DFT results

ωB97X-D3(BJ) gives the vapor-phase conversion of Ti(CH₃)Cl₃ to Ti((CH₃)₃CNH)Cl₃ by protonolysis with (CH₃)₃CNH₂ (byproduct CH₄) a length of the reacting Ti–C bond in the first reactant of 2.01 angstrom, a Mayer bond order of the reacting Ti-C bond in the first reactant of 1.20, a Hirshfeld charge q_Ti in reactant 1 of 0.45 e, a length of the hydrogen–nitrogen bond that reacts in the second reactant of 1.02 angstrom and a MBO(H–N) for the reacting bond in the second reactant of 0.99.

ωB97X-D3(BJ) gives the gas-phase protonolysis TS for Ti(CH₃)Cl₃ + N₂H₄ → Ti(NH₂NH)Cl₃ + CH₄ (singlet path) a breaking Ti–C bond length of 2.31 angstrom, a breaking-bond Ti-C MBO of 0.70, a breaking H–N bond length of 1.23 angstrom, a breaking-bond H-N MBO of 0.43, a forming Ti–N bond length of 2.08 angstrom and a Ti–N Mayer bond order (forming bond) of 1.05.